First-principles data

Within HSE06@PBE, the InGaPAs(11-20) surface (space group R3m, #160) (t_film = 10.4 Å) is found to have an E_vac − E_CBM of 3.87 eV.